First-principles data

clean (110)-oriented NiAl surface, surface Ni atom (bonded to 6 Al and 4 Ni, and to O of the adsorbate; 0.2 Å below the adsorbate-free surface's top heavy atom) beside intact adsorbed OH, coverage 1.08 per nm² | r2SCAN+rVV10 | shortest bond length Ni-Al: 2.38 Å | longest bond length Ni-Al: 2.60 Å | shortest bond length Ni-Ni: 2.70 Å | longest bond length Ni-Ni: 2.89 Å | bond length Ni-O (to the adsorbate): 2.19 Å